Calculated properties

Si4Ge3Sn (Pmm2) (+3% biaxial strain in the (010) plane) was studied in B3LYP, where its calculated min. direct gap equals 1.478 eV.